We ran hybrid DFT (HSE06) on an As dangling bond (backed by two Ga and one In) with O in place of the As near the interface of Al2O3 on In0.5Ga0.5As(110) (depth 0.6 Å in In₀.₅Ga₀.₅As from interface 1, upper In₀.₅Ga₀.₅As(110)/Al₂O₃ interface) (remark: one site in one model; this method missed its lab check) and found that its isotropic 75As hyperfine splitting constant of the atom bearing the most spin density, in the +1 charge state is 13.6 MHz.